{"compound": "Rh₆In₂N", "space_group": "Fm3̄m", "method": "DFT (r2SCAN)", "shear modulus [GPa]": 87.0, "Young modulus [GPa]": 231, "transverse contraction ratio": 0.33, "ρ_calc [g/cm3]": 11.2, "K [GPa]": 222, "universal anisotropy index (5G_V/GR + KV/KR − 6)": 0.42}